| Compound | Symmetry | Method | Result | expt. |
|---|---|---|---|---|
| Sc2AlSi2 | P4/mbm, no. 127 | PBE | formation energy per atom -0.71 eV per atom | - |
| antiperovskite Mn3HgN | Pm-3m | LDA | net magnetic moment per magnetic atom induced by 1% strain 0.021 μ_B; net magnetization due to an applied strain of 1% 11 mT; stabilisation energy ΔE of the strain-free spin order versus the most favourable collinear order 26.7 meV per magnetic atom | - |
| Cs3MnFeS4 | P1, no. 1 | PBE | cell volume per atom 34.5 A^3/atom | - |
| KBeMnF6 | C2/c, no. 15 | r²SCAN | volumetric mass density 2.92 g/cm^3; E_coh per atom 4.58 eV per atom | - |
| Ni2Al2Si | P-3m1 | PBE | cell volume per atom 13.3 A^3/atom | - |
| Tl3SnSbSe4 | Cm, no. 8 | r²SCAN+rVV10 | net magnetization 0.00 μB/atom | - |
| CsCr5Te4Se4 | C2/m, no. 12 | r²SCAN | highest magnetic moment on any atom 3.04 μ_B; Js 0.49 T; absolute value of the spin polarization at EF 99 %; energy change from FM to the most stable non-FM ordering 12 meV per magnetic atom | - |
| SrOs2O6 | P-31m, no. 162 | r²SCAN | volumetric mass density 7.43 g/cm^3; E_hull (compound itself excluded from the hull) 18 meV/atom; E_coh per atom 5.57 eV per atom | - |
| SrCu2ZnO4 | I4mm, no. 107 | r²SCAN | formation energy per atom -1.37 eV per atom | - |
| LaIrPH | P4/nmm, no. 129 | r²SCAN | cell volume per atom 16.4 A^3/atom | - |
| orthorhombic Ca2Sn | - | PBE | volumetric mass density 3.43 g/cm^3; E_hull (compound itself excluded from the hull) -53 meV/atom; E_coh per atom 2.98 eV per atom; electronic density of states at the Fermi level N(EF) 0.03 per eV per atom | density = 3.47 g/cm³ (single crystal, 273 K) |
| Ni6BP2 | P-6, no. 174 | r²SCAN | computed Eg 0.00 eV | - |